## CsGaTe<sub>2</sub> (No. 15)
r²SCAN+rVV10 results
calculated volume deformation potential a<sub>V</sub> of the bandgap: 1.53 eV
pressure derivative of the band gap: -120.1 meV per GPa
calculated derivative of the smallest direct bandgap with respect to ln V: 1.10 eV

## cubic La<sub>2</sub>O<sub>3</sub> (No. 206)
r²SCAN results
calculated volume deformation potential a<sub>V</sub> of the bandgap: -0.37 eV
pressure derivative of the band gap: 3.1 meV per GPa
calculated derivative of the smallest direct bandgap with respect to ln V: -1.04 eV

## cubic perovskite LiSrH<sub>3</sub>
r²SCAN+rVV10 results
calculated volume deformation potential a<sub>V</sub> of the bandgap: -0.58 eV
pressure derivative of the band gap: 12.7 meV per GPa
calculated derivative of the smallest direct bandgap with respect to ln V: 0.17 eV